Simulation summary

Formula	Symmetry	Method	Lowest q = 0 optical phonon frequency ν_opt (minus sign if imaginary) [cm-1]
MoGe	P213	PET-OMAD-S (machine-learned potential)	113.4